TM gives neutral interstitial H (H$_\text{i}$) in K$_2$Mn$_3$S$_4$ (No. 13) (36-atom supercell, referenced to the pure elements) (remark: not the ground state; doubtful: it includes the strain energy of another functional's geometry) a defect formation energy of 0.3 eV.
PBEsol+D3(BJ) predicts that a neutral missing Na atom (v$_\text{Na}$) (6-fold site) in CsNa$_2$Bi (No. 164) (32-atom supercell, referenced to the pure elements) (remark: doubtful: it includes the strain energy of another functional's geometry) has a defect formation energy of 1.6 eV.
MACE-MPA-0+D3(BJ) (machine-learned potential) gives a neutral P interstitial (P$_\text{i}$) in In$_2$Ga$_3$P$_5$ (No. 5) (30-atom supercell, referenced to the pure elements) a defect formation energy of 2.4 eV.
DFT-HSE06 predicts that a neutral missing Pt atom (v$_\text{Pt}$) (next to 2 Pt, 8 Si and 4 W) in TiWPt$_2$Si$_4$ (No. 123) (32-atom supercell, referenced to the pure elements) (remark: doubtful: it includes the strain energy of another functional's geometry) has a defect formation energy of 2.0 eV.
TM gives a neutral Pt vacancy (site 2 of 2) in MgScPt4Si2 (Amm2) (24-atom cell, from the pure elements) (remark: doubtful: it includes the strain energy of another functional's geometry) a defect formation energy of 2.4 eV.
DFT-HSE06 predicts that neutral interstitial O (O$_\text{i}$) in La$_2$Ir$_4$Sn$_3$Sb (No. 115) (30-atom supercell, referenced to the pure elements) (remark: doubtful: it includes the strain energy of another functional's geometry) has a defect formation energy of -1.9 eV.
DFT-r2SCAN predicts that neutral interstitial C (C$_\text{i}$) in Ti$_3$B$_2$ (No. 127) (B-rich environment, 30 atoms per supercell) has a defect formation energy of -0.4 eV.
PET-OMAD-S (machine-learned potential) gives a neutral Y interstitial (Y$_\text{i}$) in YAgS$_2$ (No. 62) (32-atom supercell, referenced to the pure elements) a defect formation energy of -1.0 eV.
AM05 predicts that a neutral missing Sb atom (v$_\text{Sb}$) (site 5 of 6) in In$_2$GaAl$_3$Sb$_6$ (No. 6) (24-atom supercell, referenced to the pure elements) (remark: doubtful: it includes the strain energy of another functional's geometry) has a defect formation energy of 2.6 eV.
DFT-HSE06 predicts that a neutral Kr interstitial in Au4In (C2/m) (30-atom cell, In-rich) (remark: doubtful: it includes the strain energy of another functional's geometry) has a defect formation energy of 6.7 eV.
DFT-HSE06 gives a neutral missing Ca atom (v$_\text{Ca}$) in CaPt$_2$Ga$_2$ (No. 129) (30-atom supercell, referenced to the pure elements) (remark: doubtful: it includes the strain energy of another functional's geometry) a defect formation energy of 3.2 eV.
DFT-PBEsol predicts that a neutral Hg-on-Te antisite (next to 2 Cd and 2 Hg) in Cd4HgS3Te2 (Cm) (30-atom cell, from the pure elements) has a defect formation energy of 1.7 eV.
MACE-MPA-0 (machine-learned potential) gives a neutral missing Sn atom (v$_\text{Sn}$) (next to 4 Si) in Si$_2$GeSn (No. 156) (36-atom supercell, referenced to the pure elements) a defect formation energy of 1.9 eV.
DFT-r2SCAN predicts that a neutral missing Ge atom (v$_\text{Ge}$) (site 3 of 3) in Sn$_2$Si$_6$C$_5$Ge$_3$ (No. 6) (32-atom supercell, referenced to the pure elements) has a defect formation energy of 1.0 eV.
DFT (LDA) gives a neutral missing In atom (v$_\text{In}$) (site 2 of 6) in In$_6$GaAlN$_8$ (No. 8) (32-atom supercell, referenced to the pure elements) (remark: doubtful: it includes the strain energy of another functional's geometry) a defect formation energy of 6.5 eV.
DFT-HSE06 predicts that a neutral N-on-P antisite in InB4N4P (R3m) (40-atom cell, from the pure elements) (remark: doubtful: it includes the strain energy of another functional's geometry) has a defect formation energy of -1.2 eV.